First-principles data

Within HSE06, Zr on Hf's site next to Zr on Hf's site in monoclinic HfO2 (P21/c) (charge -1, spin 1/2, about C1 symmetry, nucleus: O with 2 Hf at 2.00 to 2.10 Å and 1 Zr at 2.09 Å, 2.09 Å from the atom with the most spin) is found to have a ¹⁷O A-tensor eigenvalue of smallest magnitude of 1.73 MHz, a ¹⁷O HFC principal value Aii (second largest in magnitude) of 1.96 MHz, a principal component of A(¹⁷O) with the largest absolute value of -8.90 MHz and a core contribution to the ¹⁷O Fermi contact term of 2.12 MHz.